HISS gives tetragonal Cu2LiAu (P4/mmm) a C13 of 83.46 GPa, a C33 of 135.6 GPa, a C44 of 50.85 GPa, a Poisson's ratio (Voigt–Reuss–Hill average) of 0.329, a speed of sound (longitudinal, polycrystalline) of 3.720 km s⁻¹ and a polycrystalline transverse sound velocity of 1.878 km s⁻¹.